Calculated properties

Task: estimate the ωB97M-V/SMD//B3LYP-D4 with 12 explicit outer waters plus a DLPNO-CCSD(T) correction found without them result for the reaction [In(NH₂OH)(H₂O)₅]³⁺ + NH₂OH ⇌ [In(NH₂OH)₂(H₂O)₄]³⁺ + H₂O in aqueous solution (ligand, in any protonation state: hydroxylamine) (remark: the same calculation in ωB97M-V/SMD missed its lab check; the method's mean absolute error on like measurements is 2.3 log units).
Answer: log10 of the association constant at 25 °C 1.3

Q: What does ωB97M-V/C-PCM//B3LYP-D4 with no outer waters give for the equilibrium [SnF₂(H₂O)](aq) + F⁻(aq) ⇌ [SnF₃]⁻(aq) + H₂O (remark: the same calculation in ωB97M-V/SMD missed its lab check)?
A: The log10 of the association constant at 25 °C is 18.8.

Task: estimate the ωB97M-V/C-PCM//B3LYP-D4 with no outer waters result for the aqueous equilibrium [Al(C6H4O2)(H2O)4]⁺ + C6H4O2²⁻ ⇌ [Al(C6H4O2)2(H2O)2]⁻ + 2 H2O (ligand, in any protonation state: catecholate) (remark: the same calculation in ωB97M-V/SMD missed its lab check).
Answer: log10 of the association constant at 25 °C 43.7

Task: estimate the r2SCAN-D4/SMD//B3LYP-D4 with 12 explicit outer waters result for the reaction [Cu(C₂H₄NO₂)(H₂O)] + C₂H₄NO₂⁻ ⇌ [Cu(C₂H₄NO₂)₂]⁻ + H₂O in aqueous solution (ligand, in any protonation state: glycinate) (remark: the same calculation in ωB97M-V/SMD missed its lab check; the method's mean absolute error on like measurements is 1.9 log units).
Answer: log10 of the association constant at 25 °C 4.1

Q: What does LC-ωPBE-D3(BJ)/SMD//B3LYP-D4 with no outer waters give for the displacement of H₂O from [PtCl₅(H₂O)]⁻ by Cl⁻ to form [PtCl₆]²⁻ in water (remark: the same calculation in ωB97M-V/SMD missed its lab check; the method's mean absolute error on like measurements is 8.8 log units)?
A: The log10 of the association constant at 25 °C is 8.8.

Q: What does ωB97M-V/SMD//B3LYP-D4 with no outer waters give for the aqueous-phase displacement of H₂O from the [GaF(H₂O)₅]²⁺ ion by F⁻ to form [GaF₂(H₂O)₄]⁺ (remark: this method missed its lab check; the method's mean absolute error on like measurements is 8.1 log units)?
A: The log10 of the association constant at 25 °C is 22.8 and the ΔrG° at 25 °C is -130.3 kJ mol⁻¹.

Task: estimate the ωB97M-V/SMD//B3LYP-D4 with 12 explicit outer waters result for the formation of [Cd(C₂H₃O₂)(H₂O)₅]⁺ from [Cd(H₂O)₇]²⁺ and C₂H₃O₂⁻ with release of 2 H₂O in aqueous solution (ligand, in any protonation state: acetate) (remark: this method missed its lab check; the method's mean absolute error on like measurements is 1.8 log units).
Answer: log10 of the association constant at 25 °C 2.2 and ΔrG° at 25 °C -12.7 kJ mol⁻¹

Task: estimate the LC-ωPBE-D3(BJ)/SMD//B3LYP-D4 with no outer waters result for the aqueous equilibrium [Cr(H2O)6]³⁺ + F⁻ ⇌ [CrF(H2O)5]²⁺ + H2O (remark: the same calculation in ωB97M-V/SMD missed its lab check; the method's mean absolute error on like measurements is 8.8 log units).
Answer: log10 of the association constant at 25 °C 23.7

Q: What does ωB97M-V/SMD//B3LYP-D4 with no outer waters give for [Hg(H₂O)₆]²⁺ + C₃H₂O₄²⁻ = [Hg(C₃H₃O₄)(OH)(H₂O)₂] + 3 H₂O (aqueous) (ligand, in any protonation state: malonate) (remark: this method missed its lab check; the method's mean absolute error on like measurements is 8.1 log units)?
A: The log10 of the association constant at 25 °C is 16.5 and the ΔrG° at 25 °C is -94.4 kJ mol⁻¹.

Task: estimate the ωB97M-V/C-PCM//B3LYP-D4 with no outer waters result for the aqueous equilibrium [SnCl3]⁻ + Cl⁻ ⇌ [SnCl4]²⁻ (remark: the same calculation in ωB97M-V/SMD missed its lab check).
Answer: log10 of the association constant at 25 °C -1.6

Q: What does LC-ωPBE-D3(BJ)/SMD//B3LYP-D4 with no outer waters give for the formation of [Sr(C₆H₅O₇)(H₂O)₅]⁻ from [Sr(H₂O)₉]²⁺ and C₆H₅O₇³⁻ with release of 4 H₂O in aqueous solution (ligand, in any protonation state: citrate) (remark: the same calculation in ωB97M-V/SMD missed its lab check; the method's mean absolute error on like measurements is 8.8 log units)?
A: The log10 of the association constant at 25 °C is 14.2.

Q: What does r2SCAN-D4/SMD//B3LYP-D4 with 12 explicit outer waters give for the formation of [Ru(NO₃)₃(H₂O)₃] from [Ru(NO₃)₂(H₂O)₄]⁺ and NO₃⁻ in aqueous solution with loss of H₂O (ligand, in any protonation state: nitrate) (remark: the same calculation in ωB97M-V/SMD missed its lab check; the method's mean absolute error on like measurements is 1.9 log units)?
A: The log10 of the association constant at 25 °C is 4.0.

Task: estimate the r2SCAN-D4/SMD//B3LYP-D4 with no outer waters result for the aqueous equilibrium [Cu(NO3)(H2O)5]⁺ + NO3⁻ ⇌ [Cu(NO3)2(H2O)4] + H2O (ligand, in any protonation state: nitrate) (remark: the same calculation in ωB97M-V/SMD missed its lab check; the method's mean absolute error on like measurements is 8.8 log units).
Answer: log10 of the association constant at 25 °C 2.2

Q: What does PBE0-D3(BJ)/SMD//B3LYP-D4 with no outer waters give for the aqueous equilibrium [CoCl2(H2O)4] + Cl⁻ ⇌ [CoCl3(H2O)3]⁻ + H2O (remark: the same calculation in ωB97M-V/SMD missed its lab check; the method's mean absolute error on like measurements is 8.8 log units)?
A: The log10 of the association constant at 25 °C is 4.8.

Q: What does ωB97M-V/C-PCM//B3LYP-D4 with no outer waters give for the aqueous equilibrium [Al(H2O)6]³⁺ + H2PO2⁻ ⇌ [Al(H2PO2)(H2O)5]²⁺ + H2O (ligand, in any protonation state: hypophosphite) (remark: the same calculation in ωB97M-V/SMD missed its lab check)?
A: The log10 of the association constant at 25 °C is 21.3.

Q: What does PBE0-D3(BJ)/SMD//B3LYP-D4 with no outer waters give for [ScF₅(H₂O)]2- + F- = [ScF₆]3- + H₂O (aqueous) (remark: the same calculation in ωB97M-V/SMD missed its lab check; the method's mean absolute error on like measurements is 8.8 log units)?
A: The log10 of the association constant at 25 °C is 7.1.

Q: What does ωB97M-V/C-PCM//B3LYP-D4 with no outer waters give for the formation of [Ca(C₂H₄NO₂)(H₂O)₅]⁺ from [Ca(H₂O)₉]²⁺ and C₂H₄NO₂⁻ with release of 4 H₂O in aqueous solution (ligand, in any protonation state: glycinate) (remark: the same calculation in ωB97M-V/SMD missed its lab check)?
A: The log10 of the association constant at 25 °C is 10.6.

Task: estimate the r2SCAN-D4/SMD//B3LYP-D4 with 12 explicit outer waters result for the aqueous equilibrium [Hf(H2O)8]⁴⁺ + Cl⁻ ⇌ [HfCl(H2O)7]³⁺ + H2O (remark: the same calculation in ωB97M-V/SMD missed its lab check; the method's mean absolute error on like measurements is 1.9 log units).
Answer: log10 of the association constant at 25 °C -6.1

Q: What does ωB97M-V/SMD//B3LYP-D4 with 12 explicit outer waters give for [Ru(NH₃)₅(H₂O)]²⁺ + NH₃ ⇌ [Ru(NH₃)₆]²⁺ + H₂O in water (remark: this method missed its lab check; the method's mean absolute error on like measurements is 1.8 log units)?
A: The log10 of the association constant at 25 °C is 4.9 and the ΔrG° at 25 °C is -27.8 kJ mol⁻¹.

Q: What does r2SCAN-D4/SMD//B3LYP-D4 with 12 explicit outer waters give for [Zn(H₂O)₆]²⁺ + CH₅N ⇌ [Zn(CH₅N)(H₂O)₅]²⁺ + H₂O in water (ligand, in any protonation state: methylamine) (remark: the same calculation in ωB97M-V/SMD missed its lab check; the method's mean absolute error on like measurements is 1.9 log units)?
A: The log10 of the association constant at 25 °C is 3.3.

Task: estimate the r2SCAN-D4/SMD//B3LYP-D4 with no outer waters result for the formation of [Hg(C₃H₄N₂)(OH)(H₂O)]⁺ from [Hg(H₂O)₆]²⁺ and C₃H₃N₂⁻ with release of 4 H₂O in aqueous solution (ligand, in any protonation state: pyrazole) (remark: the same calculation in ωB97M-V/SMD missed its lab check; the method's mean absolute error on like measurements is 8.8 log units).
Answer: log10 of the association constant at 25 °C 29.2

Q: What does LC-ωPBE-D3(BJ)/SMD//B3LYP-D4 with no outer waters give for the equilibrium [YF₃(H₂O)₄](aq) + F⁻(aq) ⇌ [YF₄(H₂O)₃]⁻(aq) + H₂O (remark: the same calculation in ωB97M-V/SMD missed its lab check; the method's mean absolute error on like measurements is 8.8 log units)?
A: The log10 of the association constant at 25 °C is 10.4.

Q: What does ωB97M-V/SMD//B3LYP-D4 with no outer waters give for the aqueous equilibrium [ZrCl3(H2O)4]⁺ + Cl⁻ ⇌ [ZrCl4(H2O)2] + 2 H2O (remark: this method missed its lab check; the method's mean absolute error on like measurements is 8.1 log units)?
A: The log10 of the association constant at 25 °C is 8.4 and the ΔrG° at 25 °C is -47.7 kJ mol⁻¹.

Q: What does ωB97M-V/SMD//B3LYP-D4 with 12 explicit outer waters give for the aqueous equilibrium [In(H2O)6]³⁺ + C4H4NO2⁻ ⇌ [In(C4H4NO2)(H2O)5]²⁺ + H2O (ligand, in any protonation state: succinimidate) (remark: this method missed its lab check; the method's mean absolute error on like measurements is 1.8 log units; a structure keeps a stray imaginary mode)?
A: The log10 of the association constant at 25 °C is 9.1 and the ΔrG° at 25 °C is -52.2 kJ mol⁻¹.

Q: What does ωB97M-V/SMD//B3LYP-D4 with 12 explicit outer waters plus a DLPNO-CCSD(T) correction found without them give for the formation of [Cd(C₂H₂N₃)(H₂O)₅]⁺ from [Cd(H₂O)₇]²⁺ and C₂H₂N₃⁻ with release of 2 H₂O in aqueous solution (ligand, in any protonation state: 1,2,4-triazole) (remark: the same calculation in ωB97M-V/SMD missed its lab check; the method's mean absolute error on like measurements is 2.3 log units)?
A: The log10 of the association constant at 25 °C is 6.7.

Task: estimate the r2SCAN-D4/SMD//B3LYP-D4 with no outer waters result for the aqueous-phase displacement of H₂O from the [Pt(H₂O)₄]²⁺ ion by Cl⁻ to form [PtCl(H₂O)₃]⁺ (remark: the same calculation in ωB97M-V/SMD missed its lab check; the method's mean absolute error on like measurements is 8.8 log units).
Answer: log10 of the association constant at 25 °C 18.5

Task: estimate the r2SCAN-D4/SMD//B3LYP-D4 with 12 explicit outer waters result for the aqueous equilibrium [TaF6]⁻ + F⁻ ⇌ [TaF7]²⁻ (remark: the same calculation in ωB97M-V/SMD missed its lab check; the method's mean absolute error on like measurements is 1.9 log units).
Answer: log10 of the association constant at 25 °C 2.4

Q: What does r2SCAN-D4/SMD//B3LYP-D4 with no outer waters give for [In(H₂O)₆]³⁺(aq) + C₅H₇NO₄²⁻(aq) ⇌ [In(C₅H₇NO₄)(H₂O)₃]⁺(aq) + 3 H₂O (ligand, in any protonation state: L-glutamate) (remark: the same calculation in ωB97M-V/SMD missed its lab check; the method's mean absolute error on like measurements is 8.8 log units)?
A: The log10 of the association constant at 25 °C is 29.0.

Q: What does ωB97M-V/SMD//B3LYP-D4 with 12 explicit outer waters plus a DLPNO-CCSD(T) correction found without them give for the aqueous equilibrium [Ga(H2O)6]³⁺ + N2H4 ⇌ [Ga(N2H5)(OH)(H2O)4]³⁺ + H2O (ligand, in any protonation state: hydrazine) (remark: the same calculation in ωB97M-V/SMD missed its lab check; the method's mean absolute error on like measurements is 2.3 log units)?
A: The log10 of the association constant at 25 °C is 1.7.

Task: estimate the LC-ωPBE-D3(BJ)/SMD//B3LYP-D4 with no outer waters result for [In(H₂O)₆]³⁺(aq) + C₂O₄²⁻(aq) ⇌ [In(C₂O₄)(H₂O)₄]⁺(aq) + 2 H₂O (ligand, in any protonation state: oxalate) (remark: the same calculation in ωB97M-V/SMD missed its lab check; the method's mean absolute error on like measurements is 8.8 log units).
Answer: log10 of the association constant at 25 °C 20.7

Q: What does PBE0-D3(BJ)/SMD//B3LYP-D4 with 12 explicit outer waters give for [Ru(H₂O)₆]^3+ + NO₃^- <=> [Ru(NO₃)(H₂O)₅]^2+ + H₂O (aqueous) (ligand, in any protonation state: nitrate) (remark: the same calculation in ωB97M-V/SMD missed its lab check; the method's mean absolute error on like measurements is 2.2 log units)?
A: The log10 of the association constant at 25 °C is 2.3.

Q: What does PBE0-D3(BJ)/SMD//B3LYP-D4 with 12 explicit outer waters give for the aqueous equilibrium [Zn(H2O)6]²⁺ + C2H4O7P2⁴⁻ ⇌ [Zn(C2H4O7P2)(H2O)4]²⁻ + 2 H2O (ligand, in any protonation state: 1-hydroxyethane-1,1-diphosphonate) (remark: the same calculation in ωB97M-V/SMD missed its lab check; the method's mean absolute error on like measurements is 2.2 log units)?
A: The log10 of the association constant at 25 °C is 16.9.